Simulation summary

Crystal; System; Theory; Remark; Transition level above valence band of 4H-SiC (+2/+1) [eV]; Transition level above valence band of 4H-SiC (+1/0) [eV]
P_C–H complex near the interface between SiO2 and the polar faces of 4H-SiC; 3.8 Å into the 4H-SiC from interface 1, the Si face, (0001), of 4H-SiC against SiO2; HSE06 hybrid DFT; "one site in one model; a metastable level; the passivant doesn't stay bonded at the defect; this method missed its lab check"; 1.86; 0.83